Computed values

- InCrFBrCl [Pmm2], 2 + 2 superlattice: PBEsol volume 21.2 Å³ per atom
- Ta4CoNi [Cmme], 1 + 1 superlattice: SCAN+rVV10 volume 15.0 Å³ per atom
- Co8FeAg [P2/m], 1 + 1 superlattice: MACE-MPA-0 (machine-learned potential) volume 11.8 Å³ per atom
- Cs3RbK2BiAs [P3m1], 2 + 2 superlattice: PET-OMAD-S (machine-learned potential) volume 45.9 Å³ per atom